At the DFT (r2SCAN) level, Mg3MoN4 (#121) shows a volume of 12.8 Å^3/atom.

According to HSE06+D3, InAlS3 (#4) has a volume of 22.8 Å^3/atom.

At the DFT-PBEsol level, SrRu2Sb2 (#139) shows a volume of 22.1 Å^3/atom.

At the DFT (r2SCAN) level, Lu3YOs2 (#123) shows a volume of 22.8 Å^3/atom.

At the DFT (r2SCAN) level, Mg3OsH8 (#164) shows a volume of 8.8 Å^3/atom.

At the DFT (r2SCAN) level, PtBe4Al (#216) shows a volume of 9.9 Å^3/atom.

According to r2SCAN+U+rVV10, Tl2MnVCl6 (#225) has a volume of 24.5 Å^3/atom.

At the DFT (r2SCAN) level, Ac3I (#187) shows a volume of 44.1 Å^3/atom.